First-principles data

Crystal & Symmetry & System & Functional & Remark & Result & observed \\
\hline
rhombohedral ZnPt$_{3}$CaSr & R3m, No. 160 & uniaxial strain ∥ [1$\bar{1}$00]: -0.75% & r2SCAN+SOC & - & volume per atom 19.0 A^3/atom & - \\
rhombohedral PtPb$_{4}$S$_{4}$Se & R$\bar{3}$m, No. 166 & - & GGA-PBEsol & - & K$_{0}$ 71 GPa & - \\
orthorhombic Cu$_{3}$WMo$_{2}$Ti$_{3}$Hf$_{3}$ & Imm2, No. 44 & - & SOGGA & - & enthalpy of formation -0.05 eV atom⁻¹ & - \\
orthorhombic Zr$_{4}$CN & Cmmm, No. 65 & -1% isotropic strain within the (010) plane & GGA-PBEsol & - & mean density of states in a window of roughly ±0.2 eV centred on E$_{F}$ 0.623 states/eV per atom; strain energy 3.890 meV/atom; direction-averaged in-plane stress σ$_{ip}$ (positive for tension) -3.873 GPa & - \\
orthorhombic strontium disulfide & Immm, No. 71 & at the lattice parameters of BaS$_{2}$ & PBE0-1/3 & - & computed minimum direct band gap 4.279 eV & - \\
tetragonal AgCu$_{2}$Ti & P4mm, No. 99 & - & GGA-PBEsol & - & mean density of states in a window of roughly ±0.2 eV centred on E$_{F}$ 0.748 states/eV per atom; Fermi-surface average of v$_{F}$ 3.899 10⁵ m/s; Hill-averaged shear modulus G$_{H}$ 38.88 GPa; VRH-averaged elastic modulus E 106.8 GPa; C$_{11}$ 163.5 GPa; C$_{12}$ 117.8 GPa & - \\
trigonal In$_{3}$Pd$_{2}$ & P$\bar{3}$m1, No. 164 & -2.4% isotropic strain within the (0001) plane & HSE03 & - & computed band gap 0.00 eV & - \\
tetragonal GaCu$_{2}$CaGe & I4mm, No. 107 & - & GGA-PBEsol & - & mean density of states in a window of roughly ±0.2 eV centred on E$_{F}$ 0.409 states/eV per atom; orientationally averaged unscreened plasma frequency 6.109 eV; in-plane Drude plasma frequency 5.608 eV; free-carrier plasma energy in the c direction 7.005 eV; mean ρ$_{0}$ × λ over crystal directions 10.78 10⁻¹⁶ Ω m²; basal-plane resistivity scaling figure of merit (ρ$_{0λ}$) 11.56 10⁻¹⁶ Ω m² & - \\
tetragonal SnCuMg$_{2}$ & P4/mmm, No. 123 & - & r2SCAN meta-GGA & - & volume per atom 19.3 A^3/atom & - \\
triclinic ordered NaIn$_{0.5}$Al$_{0.5}$Se$_{0.5}$S$_{1.5}$ & P1, No. 1 & - & GGA-PBEsol & - & enthalpy of formation -1.01 eV atom⁻¹ & - \\
monoclinic ordered AuGaTe$_{0.5}$Se$_{1.5}$ & C2, No. 5 & - & vdW-DF3-opt2 & - & volume per atom 25.7 A^3/atom & - \\
hexagonal Cu$_{3}$Ti & P6$_{3}$/mmc, No. 194 & - & DFT-LDA & doubtful: it includes the strain energy of another functional's geometry & enthalpy of formation -0.02 eV atom⁻¹ & - \\
cubic LuBa$_{2}$PO$_{6}$ & Fm$\bar{3}$m, No. 225 & -0.8% isotropic strain within the (001) plane & optPBE-vdW & - & volume per atom 12.8 A^3/atom & - \\
orthorhombic Al$_{5}$RhTi$_{2}$ & Cmmm, No. 65 & - & PET-MAD-S 1.6 (machine-learned potential) & - & K$_{0}$ 118 GPa & - \\
PtZnAu2 & I4/mmm & - & WC & - & mean density of states in a window of roughly ±0.4 eV centred on E$_{F}$ 0.315 states/eV per atom & - \\
MgZnTe2 & P-4m2 & - & GGA-PBEsol & - & softest optical mode frequency at q = 0 (negative if unstable) 49.14 1/cm & - \\
rhombohedral SnAl$_{3}$Sr$_{2}$ & R$\bar{3}$m, No. 166 & - & GGA-PBEsol & - & volume per atom 24.1 A^3/atom & - \\
orthorhombic ordered Ga$_{0.75}$Al$_{0.25}$P$_{0.25}$As$_{0.75}$ & Pmm2, No. 25 & - & GGA-PBEsol & - & enthalpy of formation -0.37 eV atom⁻¹ & - \\
GeS2 & I-42d & +3% biaxial strain in the (001) plane & HISS & - & computed band gap 4.41 eV & unstrained GeS2 (phase not stated): band gap 3.4 eV \\
tetragonal NiIrZrSi$_{2}$ & I$\bar{4}$m2, No. 119 & at the lattice parameters of ZrCoNiSi$_{2}$ & HSE06 hybrid DFT & - & computed band gap 0.00 eV & - \\
GaAl4N5 & I-4 & - & DFT-LDA & - & orientationally averaged effective hole mass (harmonic average) 0.627 m0 & - \\
CsHI2 & C2/c & - & r2SCAN+rVV10 & - & enthalpy of formation -1.07 eV atom⁻¹ & - \\
tetragonal AlMoTi$_{2}$ & P4$_{2}$/mmc, No. 131 & - & GGA-PBEsol & without LO-TO splitting & top zone-centre optical mode 332 1/cm & - \\
orthorhombic NiMn & Cmmm, No. 65 & - & GGA-PBEsol & doubtful; without LO-TO splitting & top zone-centre optical mode 278 1/cm & - \\